The neutral Ni vacancy (V_Ni) (site 2 of 8) in Ni₃₁Si₁₂ in P321 (silicon-rich, 43 atoms/cell) was studied in DFT-LDA (remark: doubtful: it includes the strain energy of another functional's geometry), where its defect formation energy equals 0.88 eV.

Within DFT (PBEsol), the neutral vanadium vacancy (Vac_V) (next to 8 V) in Heusler V₃Al (32-atom supercell) (remark: doubtful: the average over energy may be far from the value at the Fermi level itself, and can even change the other way) is found to have a density of states within about 0.4 eV of the Fermi level of 1.066 states/eV per atom.

MgInVCl₆ in P312 was studied in DFT (PBEsol), where its lowest optical phonon at the zone centre (negative if imaginary) equals 46.57 cm⁻¹.

Within GAM, a RhCu₅(010) slab in C2/m (3.6 Å thick film) is found to have a density of states within about 0.2 eV of the Fermi level of 0.557 states/eV per atom.

Within r2SCAN+SOC, a ScZrRuGa(110) slab in P4mm (4.6 Å thick film) is found to have a surface energy of 1.68 J/m2.

Within mBJ, Co incorporated on the Si sublattice (Co_Si) (next to 4 Si) in GeSi₂ in Pmna (substituted fraction x = 1/16) (remark: doubtful) is found to have a net spin moment of the cell of 0.108 μB and a largest spin moment on one atom of 0.117 μB.

Sr₄IrO₆ in R3̄c was studied in DFT-LDA, where its largest spin moment on one atom equals 0.544 μB.

Substitutional Cd (Cd_Ge) in diamond-cubic Ge (substituted fraction x = 1/32) was studied in GFN1-xTB (tight binding), where its theoretical gap between filled and empty levels equals 0.000 eV.